Computed values

[r2SCAN meta-GGA] Sr7V4Te12O41 [P-1]: E_f = -2.00 eV/atom
[HSE06 hybrid DFT] CdBe7Si8As4P12 [P1, triclinic]: average volume per atom = 17.7 Å^3/atom
[r2SCAN meta-GGA] Na32O15 [Im-3m, cubic], NM calculation: average volume per atom = 14.5 Å^3/atom
[r²SCAN+U+rVV10] V7NiCu8O32 [Cm, monoclinic]: largest site-resolved magnetic moment = 0.69 μB, saturation magnetisation μ_0M_s = 0.00 T, E(lowest non-FM order) − E(FM) = -5 meV per magnetic atom
[r²SCAN+rVV10] BiAuPd2 [Pmma, orthorhombic]: mass density = 14.25 g cm⁻³, cohesive energy of the solid = 3.98 eV/atom, Fermi-level density of states = 0.31 per eV per atom
[r2SCAN meta-GGA] Ba3HfTa4O15 [P4/mbm]: E_f = -3.35 eV/atom
[B3LYP] AlZn16Mg7As16 [C2/m, monoclinic]: theoretical band gap E_g = 0.00 eV
[r2SCAN meta-GGA] Ir4CaLiGe4 [P4/mmm, tetragonal]: average volume per atom = 17.5 Å^3/atom
[r2SCAN meta-GGA] K2NiF4-type Ba2RuO4 [I4/mmm]: shear elastic modulus = 58 GPa, Young's modulus of elasticity = 149 GPa
[r2SCAN meta-GGA] CdMgSi2P4 [I-42m, tetragonal]: average volume per atom = 20.9 Å^3/atom
[G0W0@r²SCAN] In3AsSe3 [Cm], start: r²SCAN: smallest vertical quasi-particle gap at the G₀W₀ level with an r²SCAN reference = 1.12 eV, difference between the direct and fundamental band gaps (G0W0 from r2SCAN) = 0.00 eV
[HSE06+D3] ZnHg2Te3 [Cc, monoclinic]: average volume per atom = 31.3 Å^3/atom
[HSEsol] KBiO2 [C2/c]: E_f = -1.37 eV/atom
[r2SCAN meta-GGA] Pt4Ce3 [R-3, rhombohedral] (remark: the magnetic order is undecided): net spin moment = 0.41 Bohr magnetons per atom
[r2SCAN meta-GGA] beta-zirconium(110) surface: E_vac − E_F = 4.23 eV [measured: Zr (Im-3m): work function 4.13 eV (above the allotropic transition point)]
[r2SCAN meta-GGA] W2Sr3O9 [C2/c, monoclinic], interstitial Cl (remark: for that concentration alone, with the framework broken): binding energy (BE) of one additional Cl atom = -2.25 eV